r²SCAN gives Sr2Au4GaSn3 (P-4m2) a shortest Au–Sn distance of 2.69 Å, a shortest Au–Ga distance of 2.72 Å and a shortest Sr–Sn distance of 3.53 Å.

r²SCAN gives NaLi2TiF8 (P2/m) a shortest Ti–F distance of 1.87 Å, a NN F–F separation of 1.93 Å, a shortest Li–F distance of 2.00 Å and a shortest Na–F distance of 2.29 Å.

r²SCAN predicts that Na2PbOsO6 (C2/m) has a shortest Os–O distance of 1.85 Å, a shortest Na–O distance of 2.32 Å and a shortest Pb–O distance of 2.43 Å.

r²SCAN predicts that Ca5C4S (Cm) has a NN C–C separation of 1.27 Å, a shortest Ca–C distance of 2.46 Å and a shortest Ca–S distance of 2.75 Å.

r²SCAN predicts that Ca4LaMg5 (P4/mmm) has a shortest Ca–Mg distance of 3.43 Å and a shortest La–Mg distance of 3.47 Å.

r²SCAN gives HfTi2Rh3 (P4/mmm) a shortest Ti–Rh distance of 2.61 Å and a shortest Hf–Rh distance of 2.91 Å.

r2SCAN+U+rVV10 gives Ga2VCl8 (C2/c) a shortest Ga–Cl distance of 2.13 Å and a shortest V–Cl distance of 2.50 Å.

r2SCAN+rVV10 predicts that Y2MgP (R-3m) has a shortest Y–P distance of 2.74 Å and a shortest Y–Mg distance of 3.43 Å.

r2SCAN+rVV10 predicts that TlLaTeS (R-3m) has a shortest La–S distance of 2.82 Å and a shortest Tl–Te distance of 3.23 Å.

r²SCAN predicts that ScPtAg (Cmcm) has a shortest Sc–Pt distance of 2.79 Å and a NN Ag–Ag separation of 2.80 Å.

r²SCAN gives Zr5Al (Cm) a NN Zr–Zr separation of 2.98 Å and a shortest Zr–Al distance of 2.99 Å.

r²SCAN gives La6Co2Au (Immm) a shortest La–Co distance of 2.55 Å and a shortest La–Au distance of 3.03 Å.

r2SCAN+rVV10 gives H2ICl2 (C2/c) a shortest H–Cl distance of 1.30 Å and a NN I–I separation of 2.90 Å.

r²SCAN predicts that Nb4AlSiC2 (P-6m2) has a shortest Nb–C distance of 2.19 Å, a shortest Nb–Si distance of 2.66 Å and a shortest Nb–Al distance of 2.86 Å.

r²SCAN predicts that LiAlB14 (Imma) has a NN B–B separation of 1.72 Å, a shortest Al–B distance of 2.08 Å and a shortest Li–B distance of 2.42 Å.

r²SCAN gives Ba2Pd3AgIn4 (P-4m2) a shortest Pd–In distance of 2.71 Å, a shortest Ag–In distance of 2.77 Å and a shortest Ba–Pd distance of 3.53 Å.

r²SCAN gives K2Pb(BO3)2 (R-3m) a shortest B–O distance of 1.38 Å, a shortest Pb–O distance of 2.15 Å and a shortest K–O distance of 2.81 Å.

r2SCAN+rVV10 gives monoammine yttrium borohydride (Y(NH3)(BH4)3) (Cmc21) a shortest N–H distance of 1.02 Å, a shortest H–B distance of 1.20 Å and a shortest H–Y distance of 2.30 Å.

r2SCAN+rVV10 predicts that CsMg3ZnAs3 (Pmm2) has a shortest Zn–As distance of 2.51 Å, a shortest Mg–As distance of 2.58 Å and a shortest Cs–As distance of 3.86 Å.

r²SCAN predicts that Ca2MgZn (P4/mmm) has a shortest Ca–Mg distance of 3.30 Å and a shortest Ca–Zn distance of 3.30 Å.

r²SCAN gives pyrochlore La2Ti2O7 (Fd-3m) a shortest Ti–O distance of 1.99 Å and a shortest La–O distance of 2.26 Å.

r2SCAN+U gives YbU(PO4)2 (C2) a shortest P–O distance of 1.52 Å, a shortest Yb–O distance of 2.36 Å and a shortest U–O distance of 2.42 Å.

r²SCAN predicts that CoAuS2 (P2/c) has a shortest Co–S distance of 2.22 Å and a shortest Au–S distance of 2.35 Å.

r²SCAN predicts that CsAgPdF6 (P312) has a shortest Pd–F distance of 1.92 Å, a shortest Ag–F distance of 2.43 Å and a shortest Cs–F distance of 2.98 Å.